Simulation summary

| formula | symmetry | system | theory | lattice constant a [Å] | lattice constant c [Å] | density [g/cm³] | mean distance to the nearest neighbour [Å] | shortest distance from Mo to its first shell of neighbours [Å] | longest distance from Mo to its first shell of neighbours [Å] |
|---|---|---|---|---|---|---|---|---|---|
| MoReTe<sub>4</sub> | P-6m2 | at 4 GPa | rVV10 | 3.570 | 13.38 | 8.907 | 2.730 | 2.748 | 2.748 |